DFT results

Compound, Space group, Case, Functional, Remark, Result
monoclinic Cu₂ScAlO₄, P2/m, -, PBEsol, -, theoretical density 4.851 g/cc; mean nearest-neighbour distance 1.871 Å; lattice parameter a 5.287 Å; unit-cell parameter b 3.027 Å; unit-cell edge length c 5.903 Å; interaxial angle β in the conventional cell 107.6 °
wurtzite MgTe, -, (101̄0) in-plane biaxial strain of -3%, PBEsol, -, conduction-band effective mass 0.17 m_0
orthorhombic TaWCr₂P₄, Amm2, sheared by +6.75% between the [100] and [010] axes, AM05, -, mean density of states in a window of roughly ±0.2 eV centred on EF 0.453 states/eV per atom; strain energy per atom 37.95 meV per atom; shear component of the stress tensor 13.36 GPa
TaNbCN, Pm, -, PBEsol, -, formation enthalpy -0.43 eV/atom
trigonal CoZnO₂, P3m1, (0001) in-plane biaxial strain of -1%, rigid-ion Morse (force field), not the ground state, strain energy per atom 1.288 meV per atom; mean in-plane stress (negative in compression) -1.796 GPa
ZnMnO3, R-3, -, r2SCAN, -, max. atomic spin moment ms 2.920 μB
rhombohedral NaTiNBr, R3m, (0001) in-plane biaxial strain of -1.5%, AM05, -, magnetic moment 0.21 μB per atom
trigonal Cs₂AgCrCl₆, P3̄m1, -, PBE, without LO-TO splitting, highest-frequency Γ mode without LO–TO splitting 293 1/cm